First-principles data

GeN8Si5 (Pm, monoclinic), carbon substituting for nitrogen (CN) (site 8 of 8), 12.5% C doping by SCAN → net spin magnetisation per cell 1 μ_B, maximum spin magnetic moment on a single atom 0.387 μ_B